- sodium fluoride (001) with a Cu3Au(111) overlayer: r2SCAN+rVV10 (remark: this method failed a lab check: a work of adhesion's change between two substrates) work of separation 0.38 J/m², work of adhesion (at most twice the metal's surface energy) 0.38 J/m², contact angle 140 degrees